Formula & Symmetry & Method & Result \\
\hline
Y2Ni3B6 & Cmmm & r2SCAN & atomic volume 10.5 Å3/atom \\
SrTaO2N & C2221 & r2SCAN & 5d-projected electron count per Ta site in the occupied bands 2.5; centre of gravity of the occupied Ta 5d states with respect to the top of the valence band -4.31 eV; 2p-projected electron count per O site in the occupied bands 5.1; centre of gravity of the occupied O 2p states with respect to the top of the valence band -3.70 eV; 2p-projected electron count per N site in the occupied bands 4.3; centre of gravity of the occupied N 2p states with respect to the top of the valence band -2.35 eV \\